Computed values

Compound; Symmetry; System; Functional; Remark; Result; measured
trigonal Se; -; applied [11̄00]–[0001] shear of +2.25%; r2SCAN+D3(BJ); doubtful: it relaxed to a cell whose proportions differ from the given one's by over 8%; "hole effective mass m_h* harmonically averaged over directions 0.362 m_0; ΔE vs. the undeformed cell 0.921 meV/atom; shear stress 0.473 GPa"; unstrained Se (trigonal, P3121): hole mass 1.4 m_e (density-of-states)
NaLi3H8N4; C2; at 1.5 GPa; DFT-PBE; doubtful; hole effective mass m_h* harmonically averaged over directions 3.120 m_0; -
trigonal Sc₂AlN₃; P3̄m1; -; DFT-PBEsol; doubtful: the gap is so narrow that the bands may be inverted; hole effective mass m_h* harmonically averaged over directions 0.437 m_0; -
rhombohedral CuNbO₃; R3̄c; -; GLLB-SC; doubtful; hole effective mass m_h* harmonically averaged over directions 3.222 m_0; -